Q: What does r²SCAN molecular dynamics give for the F primary knock-on atom (PKA) in Al1 F3 (176-atom α-AlF<sub>3</sub> supercell at 0 K, 2-fold Al-coordinated recoil atom, direction ≈ [10-10] + 3°, 49° to the nearest bond, b = 0.3 Å for the F atom 5.0 Å ahead, one trajectory, T<sub>recoil</sub> = 29.7 eV)?
A: The residual Al vacancy count is 0.00, the residual F vacancy count is 1, the final count of defect atoms (interstitials + shifted atoms + antisites) is 2, the N<sub>repl</sub> (same-species replacements) is 2 and the final PKA distance d<sub>final</sub> from its starting site is 4.3 Å.